Calculated properties

formula & symmetry & system & theory & remark & result \\
\hline
Sb on Bi's site in free-standing monolayer BiOCl & - & - & r²SCAN+rVV10+SOC & such values missed their lab check & transition level (2-/0) above E$_v$ 3.58 eV; transition level (2-/0) below E$_c$ -0.73 eV; CTL (0/-2) w.r.t. vacuum -4.16 eV; transition level (0/2+) above E$_v$ 0.65 eV; transition level (0/2+) below E$_c$ 2.20 eV; CTL (+2/0) w.r.t. vacuum -7.09 eV \\
ordered Hf$_{0.5}$Zr$_{0.5}$O$_2$ & Pc & point defect Ta$_{\mathrm{Hf}}$, net spin 1 μB at charge 0 and 2 μB at charge -1 & HISS & this method missed its lab check & acceptor level (-/0) above E$_v$ 5.75 eV; acceptor level (-/0) below E$_c$ 0.74 eV \\